First-principles data

(H3O)F (space group Pnma) by r2SCAN+rVV10 => magnetic moment 0.00 μB/atom